Computed values

We ran r2SCAN+rVV10 on the 99Ru Mössbauer spectrum of Au2RuBr6 (C2/c) and found that its isomeric shift of ruthenium referred to Ru metal is -0.51 mm/s, its nuclear quadrupole coupling constant of ruthenium is 0.87 mm/s, its principal component of the electric field gradient at the ruthenium site is 11.3 ×10²¹ V/m² and its EFG asymmetry (Ru) is 0.31.
When 99Ru Mössbauer spectroscopy of hexagonal PaRuP (P-6m2, #187) is calculated with r2SCAN, the isomeric shift of ruthenium referred to Ru metal is -0.14 mm/s, the nuclear quadrupole coupling constant of ruthenium is 1.73 mm/s, the principal component of the electric field gradient at the ruthenium site is 22.3 ×10²¹ V/m² and the EFG asymmetry (Ru) is 0.00.
We ran r2SCAN on 99Ru Mössbauer spectroscopy of cubic NbRuZn4 (F-43m, #216) and found that its isomeric shift of ruthenium referred to Ru metal is -0.58 mm/s and its nuclear quadrupole coupling constant of ruthenium is 0.00 mm/s.
We ran r2SCAN on 99Ru Mössbauer spectroscopy of tetragonal Ti5Ni4Ru (P4/mmm, #123) and found that its isomeric shift of ruthenium referred to Ru metal is 0.10 mm/s, its nuclear quadrupole coupling constant of ruthenium is 0.22 mm/s, its principal component of the electric field gradient at the ruthenium site is 2.78 ×10²¹ V/m² and its EFG asymmetry (Ru) is 0.00.
When the 99Ru Mössbauer spectrum of Y2Ru2Al (C2/c) is calculated with r2SCAN, the isomeric shift of ruthenium referred to Ru metal is 0.09 mm/s, the nuclear quadrupole coupling constant of ruthenium is -0.65 mm/s, the principal component of the electric field gradient at the ruthenium site is -8.35 ×10²¹ V/m² and the EFG asymmetry (Ru) is 0.38.
We ran r2SCAN on the 99Ru Mössbauer spectrum of LaRuZn2 (C2/c) and found that its isomeric shift of ruthenium referred to Ru metal is -0.36 mm/s, its nuclear quadrupole coupling constant of ruthenium is 1.44 mm/s, its principal component of the electric field gradient at the ruthenium site is 18.5 ×10²¹ V/m² and its EFG asymmetry (Ru) is 0.36.
When 99Ru Mössbauer spectroscopy of rhombohedral Sc4NiRu2Zn (R-3m, #166) is calculated with r2SCAN, the isomeric shift of ruthenium referred to Ru metal is 0.11 mm/s, the nuclear quadrupole coupling constant of ruthenium is -0.08 mm/s, the principal component of the electric field gradient at the ruthenium site is -1.06 ×10²¹ V/m² and the EFG asymmetry (Ru) is 0.00.
When the 99Ru Mössbauer spectrum of SrCoRuSi2 (I-4m2) is calculated with r2SCAN, the isomeric shift of ruthenium referred to Ru metal is -0.22 mm/s, the nuclear quadrupole coupling constant of ruthenium is 0.30 mm/s, the principal component of the electric field gradient at the ruthenium site is 3.92 ×10²¹ V/m² and the EFG asymmetry (Ru) is 0.00.